Computed values

r2SCAN run on Sc4InBiO [Cmcm] finished: sizes of spin moments (with spin-orbit coupling, Sc) = 0.22 μB, net spin moment (with spin-orbit coupling) = 1.69 μB per formula unit
r2SCAN run on RbHoO2 [R-3m] finished: mean electron mass = 0.58 electron masses
HSE06 run on C3H4KN7O [P21] finished: calculated least direct gap = 5.34 eV, calculated band gap with spin-orbit coupling = 5.26 eV
r2SCAN run on MgVIr2 [P4/mmm] finished: site moments (V) = 0.62 μB
r2SCAN+U+rVV10 run on Fe2InI8 [Cm] finished: distance to the next valence band of its spin = 0.06 eV
r2SCAN run on CaPtAuAl2 [P4/nmm] finished: bulk modulus = 101 GPa
r2SCAN run on HfTi2Mn [Immm] finished: interband ε2 (3 eV) = 20, interband ε2 (5 eV) = 11
r2SCAN run on Zn5Al4 [I4/mmm] finished: field gradient Vzz (Al) = 0.21 ×10²¹ V/m², field gradient's asymmetry (Al) = 0.13, quadrupole coupling size (Al) = 0.727 MHz, highest NQR line (Al) = 0.217 MHz
r2SCAN+U run on ScCrNbO6 [P-31c] finished: electron mass (in the ab plane) = 1.3 m_e, electron mass (along c) = 1.9 m_e
r2SCAN run on Sc4In5 [I4/mmm] finished: nearest neighbours (In–In) = 3.08 Å, nearest neighbours (Sc–In) = 3.10 Å
r2SCAN+rVV10 shifted to the HSE06 gap run on LiUBr2Cl4 [C2] finished: refractive index at long wavelengths = 1.94, electronic permittivity = 3.75, refractive index at 589 nm = 2.02, birefringence at long wavelengths = 0.070, birefringence at 589 nm = 0.096, Abbe number = 14
r2SCAN+rVV10 run on SrYAuSe3 [Cmcm] finished: bulk modulus = 55 GPa